Simulation summary

According to r²SCAN with semicore states, an O atom (bonded to 2 In and 2 Zn at 2.00 to 2.16 Å) in non-crystalline In-Zn oxide of metal composition In:Zn = 2:1 (defect-free, quenched sample 8) (remark: such values missed their lab check; a learned potential made the glass) has a ¹⁷O QCC (C_Q) of -3.47 MHz. According to r²SCAN with semicore states, an O atom (bonded to 3 Ga at 1.84 to 2.02 Å) in non-crystalline Ga-Zn oxide of metal composition Ga:Zn = 5:1 (defect-free, quenched sample 5) (remark: such values missed their lab check; a learned potential made the glass) has a ¹⁷O QCC (C_Q) of 4.40 MHz. At the LAK on r²SCAN geometries level, an O atom (bonded to 3 Ga; to 2 Ga and 1 Zn without the defect; 2.01 Å from the defect) at an O vacancy (charge +2; the missing O was bonded to 2 Ga and 1 Zn; nearest metals Ga at 1.9 Å, Zn at 2.1 Å, Ga at 2.6 Å, Ga at 3.2 Å and Zn at 3.3 Å) in amorphous 1:3:2 indium-gallium-zinc oxide (remark: such values missed their lab check; a learned potential made the glass) shows a ¹⁷O QCC (C_Q) of 5.68 MHz. At the r2SCAN level, an O atom (bonded to 4 In; 3.33 Å from the defect) at interstitial H (charge +1; as a hydroxyl; nearest metals In at 2.7 Å, In at 2.7 Å, In at 2.9 Å, Zn at 3.1 Å and In at 3.1 Å) in amorphous 10:1:1 indium-gallium-zinc oxide (remark: such values missed their lab check; a learned potential made the glass) shows a ¹⁷O QCC (C_Q) of -1.61 MHz and a quadrupole asymmetry parameter η of 0.35. According to LAK on r²SCAN geometries, an O atom (bonded to 2 In and 1 Ga; 3.30 Å from the defect) at an O vacancy holding one H (charge -1; as H on metal; the missing O was bonded to 2 In and 1 Ga; nearest metals Ga at 1.9 Å, In at 2.3 Å, In at 2.3 Å, In at 3.3 Å and In at 3.5 Å) in amorphous 3:2:1 indium-gallium-zinc oxide (remark: such values missed their lab check; a learned potential made the glass; it may ionize in a larger cell; metals trap two of the electrons, and in HSE06 such forms are almost never as stable as charge +1) has a ¹⁷O QCC (C_Q) of -3.67 MHz. According to HSE06 on r²SCAN geometries, an O atom (bonded to 4 Zn; 3.86 Å from the defect) at an O vacancy (charge +2; the missing O was bonded to 4 Zn; nearest metals Zn at 1.9 Å, Zn at 2.2 Å, Zn at 2.5 Å, Zn at 2.5 Å and Zn at 3.3 Å) in non-crystalline In-Zn oxide of metal composition In:Zn = 1:5 (remark: such values missed their lab check; a learned potential made the glass) has a ¹⁷O QCC (C_Q) of 4.18 MHz. According to r2SCAN, an O atom (bonded to 1 Ga and 2 Zn; 3.02 Å from the defect) at an O vacancy (charge +2; the missing O was bonded to 1 In, 1 Ga and 1 Zn; nearest metals Ga at 2.4 Å, Zn at 2.6 Å, In at 2.6 Å, Ga at 2.8 Å and Ga at 2.9 Å) in amorphous 1:4:1 indium-gallium-zinc oxide (remark: such values missed their lab check; a learned potential made the glass; the sign means little, as η is near 1) has a ¹⁷O QCC (C_Q) of -4.74 MHz and a quadrupole asymmetry parameter η of 0.99. At the LAK on r²SCAN geometries level, an O atom (bonded to 1 In, 1 Ga and 2 Zn; 2.54 Å from the defect) at an O vacancy with one H 3.9 Å away (charge +1; as H on metal; the missing O was bonded to 1 In and 3 Zn; the metals nearest to the vacant site are Zn at 2.0 Å, Zn at 2.1 Å, Zn at 2.4 Å, In at 2.5 Å and In at 3.0 Å) in amorphous 3:1:1 indium-gallium-zinc oxide (remark: such values missed their lab check; a learned potential made the glass) shows a ¹⁷O QCC (C_Q) of -2.89 MHz. At the LAK on r²SCAN geometries level, an O atom (bonded to 4 In at 2.14 to 2.29 Å) in non-crystalline In-Ga oxide of metal composition In:Ga = 2:1 (defect-free, quenched sample 6) (remark: such values missed their lab check; a learned potential made the glass) shows a ¹⁷O QCC (C_Q) of -2.99 MHz. According to LAK on r²SCAN geometries, an O atom (bonded to 3 In and 1 Ga; 3.87 Å from the defect) at interstitial H (charge +1; as a hydroxyl; nearest metals Ga at 2.5 Å, In at 2.6 Å, In at 2.6 Å, In at 2.8 Å and Zn at 3.2 Å) in amorphous In-Ga-Zn oxide (In:Ga:Zn = 2:3:1) (remark: such values missed their lab check; a learned potential made the glass; includes a lasting rearrangement of the glass) has a ¹⁷O QCC (C_Q) of -0.86 MHz. At the LAK on r²SCAN geometries level, an O atom (bonded to 2 In and 2 Zn; 3.38 Å from the defect) at an O vacancy holding one H (charge +1; as H on metal; the missing O was bonded to 3 Zn; nearest metals Zn at 1.7 Å, Zn at 1.8 Å, Zn at 2.7 Å, Zn at 2.9 Å and Zn at 3.2 Å) in non-crystalline In-Zn oxide of metal composition In:Zn = 1:2 (remark: such values missed their lab check; a learned potential made the glass) shows a ¹⁷O QCC (C_Q) of -2.37 MHz. According to HSE06 on r²SCAN geometries, an O atom (bonded to 4 In; 3.56 Å from the defect) (the higher in coupling of 2 such) at an O vacancy (charge 0; the missing O was bonded to 2 In and 1 Ga; nearest metals In at 1.9 Å, In at 2.1 Å, Ga at 2.1 Å, In at 3.4 Å and In at 3.5 Å) in non-crystalline In-Ga oxide of metal composition In:Ga = 3:1 (remark: such values missed their lab check; a learned potential made the glass; it may ionize in a larger cell) has a ¹⁷O QCC (C_Q) of -1.60 MHz. According to LAK on r²SCAN geometries, an O atom (bonded to 4 Ga; to 3 Ga without the defect; 2.36 Å from the defect) at interstitial H (charge -1; as H on metal; nearest metals Ga at 1.7 Å, Ga at 1.8 Å, Ga at 2.6 Å, Ga at 2.9 Å and Ga at 3.2 Å) in amorphous Ga2O3 (remark: such values missed their lab check; a learned potential made the glass; usually not the lowest form at this charge) has a ¹⁷O QCC (C_Q) of 4.89 MHz. At the LAK on r²SCAN geometries level, an O atom (bonded to 3 Ga at 1.81 to 1.93 Å) in non-crystalline In-Ga oxide of metal composition In:Ga = 1:5 (defect-free, quenched sample 8) (remark: such values missed their lab check; a learned potential made the glass) shows a ¹⁷O QCC (C_Q) of 5.19 MHz. According to r²SCAN with semicore states, an O atom (bonded to 2 Ga and 2 Zn at 1.85 to 2.21 Å) in non-crystalline Ga-Zn oxide of metal composition Ga:Zn = 1:1 (defect-free, quenched sample 7) (remark: such values missed their lab check; a learned potential made the glass) has a ¹⁷O QCC (C_Q) of 3.78 MHz. According to r2SCAN, an O atom (bonded to 1 Ga and 2 Zn; to 1 Ga and 3 Zn without the defect; 1.72 Å from the defect) at interstitial H (charge -1; as a hydroxyl; nearest metals Ga at 2.5 Å, Zn at 2.6 Å, Zn at 2.7 Å, Zn at 2.8 Å and Ga at 2.8 Å) in non-crystalline Ga-Zn oxide of metal composition Ga:Zn = 1:2 (remark: such values missed their lab check; a learned potential made the glass; metals trap two of the electrons, and in HSE06 such forms are almost never as stable as charge +1; the sign means little, as η is near 1) has a ¹⁷O QCC (C_Q) of -3.88 MHz and a quadrupole asymmetry parameter η of 0.98. At the LAK on r²SCAN geometries level, an O atom (bonded to 1 In and 2 Ga; to 2 In and 2 Ga without the defect; 3.72 Å from the defect) at an O vacancy with one H 2.6 Å away (charge -1; as H on metal; the missing O was bonded to 2 In and 1 Zn; the metals nearest to the vacant site are In at 1.5 Å, In at 1.9 Å, Zn at 3.3 Å, Zn at 3.4 Å and Zn at 3.5 Å) in reduced-density amorphous InGaZnO₄ (ρ = 5.53 g cm⁻³) (remark: such values missed their lab check; a learned potential made the glass; the structure isn't a minimum in HSE06; metals trap two of the electrons, and in HSE06 such forms are almost never as stable as charge +1) shows a ¹⁷O QCC (C_Q) of 3.09 MHz. At the LAK on r²SCAN geometries level, an O atom (bonded to 1 Ga and 2 Zn at 1.84 to 1.94 Å) in amorphous 1:3:6 indium-gallium-zinc oxide (defect-free, quenched sample 7) (remark: such values missed their lab check; a learned potential made the glass) shows a ¹⁷O QCC (C_Q) of 2.98 MHz. According to r²SCAN with semicore states, an O atom (bonded to 4 Zn at 1.94 to 2.06 Å) (the higher in coupling of 2 such) in non-crystalline Ga-Zn oxide of metal composition Ga:Zn = 1:5 (defect-free, quenched sample 4) (remark: such values missed their lab check; a learned potential made the glass) has a ¹⁷O QCC (C_Q) of 3.09 MHz. At the HSE06 on r²SCAN geometries level, an O atom (bonded to 2 In and 1 Ga; 3.34 Å from the defect) at an O vacancy (charge +2; the missing O was bonded to 1 In and 2 Ga; nearest metals Ga at 1.7 Å, Ga at 2.2 Å, In at 2.3 Å, Zn at 3.1 Å and In at 3.3 Å) in amorphous In-Ga-Zn oxide (In:Ga:Zn = 2:1:1) (remark: such values missed their lab check; a learned potential made the glass; includes a lasting rearrangement of the glass) shows a ¹⁷O QCC (C_Q) of 5.65 MHz. At the HSE06 on r²SCAN geometries level, an O atom (bonded to 1 In, 1 Ga and 1 Zn; 2.70 Å from the defect) at an O vacancy (charge +2; the missing O was bonded to 1 In and 2 Ga; nearest metals In at 2.4 Å, Ga at 2.4 Å, Zn at 2.7 Å, Zn at 2.8 Å and Zn at 3.0 Å) in amorphous 1:2:1 indium-gallium-zinc oxide (remark: such values missed their lab check; a learned potential made the glass) shows a ¹⁷O QCC (C_Q) of 5.18 MHz. At the HSE06 on r²SCAN geometries level, an O atom (bonded to 2 In and 2 Zn; 2.56 Å from the defect) at an O vacancy holding one H (charge -1; as H on metal; the missing O was bonded to 1 In and 3 Zn; nearest metals In at 1.5 Å, Zn at 1.8 Å, Zn at 1.9 Å, Zn at 2.2 Å and In at 3.3 Å) in amorphous In-Zn oxide (In:Zn = 1:3) (remark: such values missed their lab check; a learned potential made the glass; it may ionize in a larger cell; metals trap two of the electrons, and in HSE06 such forms are almost never as stable as charge +1) shows a ¹⁷O QCC (C_Q) of -1.81 MHz. According to LAK on r²SCAN geometries, an O atom (bonded to 1 In and 3 Ga; to 1 In and 2 Ga without the defect; 2.96 Å from the defect) at interstitial H (charge -1; as H on metal; nearest metals In at 1.8 Å, In at 2.1 Å, Ga at 2.7 Å, In at 3.2 Å and Ga at 3.4 Å) in amorphous In-Ga oxide (In:Ga = 1:1) (remark: such values missed their lab check; a learned potential made the glass; usually not the lowest form at this charge; includes a lasting rearrangement of the glass) has a ¹⁷O QCC (C_Q) of 1.56 MHz. At the r2SCAN level, an O atom (bonded to 2 In and 2 Zn; 3.18 Å from the defect) at an O vacancy holding one H (charge -1; as H on metal; the missing O was bonded to 1 In, 1 Ga and 2 Zn; nearest metals Ga at 1.7 Å, Zn at 1.9 Å, Zn at 1.9 Å, In at 2.6 Å and Ga at 3.2 Å) in amorphous In-Ga-Zn oxide (In:Ga:Zn = 4:2:3) (remark: such values missed their lab check; a learned potential made the glass; metals trap two of the electrons, and in HSE06 such forms are almost never as stable as charge +1) shows a ¹⁷O QCC (C_Q) of 2.51 MHz and a quadrupole asymmetry parameter η of 0.47. At the HSE06 on r²SCAN geometries level, an O atom (neighbours Ga at 1.82 Å (which has 4 O), Zn at 1.93 Å (4 O), Ga at 1.93 Å (4 O); 2.91 Å from the defect) at an O vacancy (charge 0; the missing O was bonded to 2 In and 1 Ga; nearest metals Ga at 1.5 Å, In at 1.7 Å, In at 2.2 Å, Ga at 3.3 Å and Ga at 3.5 Å) in amorphous 1:1:2 indium-gallium-zinc oxide (remark: such values missed their lab check; a learned potential made the glass) shows a ¹⁷O QCC (C_Q) of 5.35 MHz and a quadrupole asymmetry parameter η of 0.72. According to LAK on r²SCAN geometries, an O atom (bonded to 1 In and 2 Ga at 1.87 to 2.16 Å) in amorphous In-Ga oxide (In:Ga = 1:2) (defect-free, quenched sample 8) (remark: such values missed their lab check; a learned potential made the glass) has a ¹⁷O QCC (C_Q) of 4.46 MHz. According to HSE06 on r²SCAN geometries, an O atom (bonded to 2 In, 1 Ga and 1 Zn; 2.92 Å from the defect) at an O vacancy holding one H (charge +1; as H on metal; the missing O was bonded to 2 In and 2 Zn; nearest metals In at 1.9 Å, Zn at 2.0 Å, Zn at 2.2 Å, In at 3.0 Å and Ga at 3.0 Å) in amorphous 1:1:4 indium-gallium-zinc oxide (remark: such values missed their lab check; a learned potential made the glass) has a ¹⁷O QCC (C_Q) of -1.82 MHz. At the r²SCAN with semicore states level, an O atom (bonded to 4 In at 2.19 to 2.34 Å) in amorphous In-Zn oxide (In:Zn = 5:1) (defect-free, quenched sample 4) (remark: such values missed their lab check; a learned potential made the glass) shows a ¹⁷O QCC (C_Q) of 2.08 MHz.